DFT results

At the DFT (PBE) level, a neutral vacancy on the N sublattice (next to 4 Nb and 2 Ti) in Ti₂NbN₃ (I4/mmm, #139) (simulation box of 30 atoms) shows an average outward movement of the atoms coordinating the defect site of -0.064 Å and a largest displacement of a host atom of 0.093 Å. At the r2SCAN+D3(BJ) level, a neutral vacancy on the Se sublattice (next to 3 Sn) in SnPtS₂Se₂ (P3m1, #156) (simulation box of 24 atoms) shows an average outward movement of the atoms coordinating the defect site of -0.134 Å and a largest displacement of a host atom of 1.256 Å. At the DFT (PBE) level, a neutral Mg vacancy (site 1 of 2) in Mg2Pb3SnS6 (P3m1) (36-atom cell) shows an average outward movement of the atoms coordinating the defect site of 0.215 Å and a largest displacement of a host atom of 0.364 Å. At the r2SCAN+rVV10 level, a neutral S-on-Te antisite defect (site 1 of 2) in W₂SSeTe₂ (P3m1, #156) (simulation box of 24 atoms) shows an average outward movement of the atoms coordinating the defect site of -0.059 Å and a largest displacement of a host atom of 0.063 Å. At the DFT (PBEsol) level, a neutral O vacancy (site 3 of 6) in MgZn2O3 (P3m1) (36-atom cell) shows an average outward movement of the atoms coordinating the defect site of -0.137 Å and a largest displacement of a host atom of 0.190 Å. According to PBE+D3(BJ), a neutral vacancy on the Se sublattice (next to 3 Sb and 3 Sc) in ScSb₃Se₄Te₂ (Cm, #8) (simulation box of 30 atoms) has an average outward movement of the atoms coordinating the defect site of 0.002 Å and a largest displacement of a host atom of 0.334 Å. According to r2SCAN meta-GGA, a neutral Te-on-Se antisite (site 2 of 3) in Ge2SeTe (Cm) (36-atom cell) has an average outward movement of the atoms coordinating the defect site of 0.061 Å and a largest displacement of a host atom of 0.127 Å. According to DFT (PBEsol), a neutral Al-on-Y antisite defect in YScAlN₃ (P3m1, #156) (simulation box of 24 atoms) has an average outward movement of the atoms coordinating the defect site of -0.111 Å and a largest displacement of a host atom of 0.398 Å.